compound; symmetry; system; functional; p-type Seebeck coefficient S (10²⁰ cm⁻³, 300 K, DOS-proportional scattering) [μV/K]
orthorhombic ZnSnN2; Pna21; temperature: 300, doping: 20; scattering in proportion to the density of states in r2SCAN with spin-orbit coupling; 116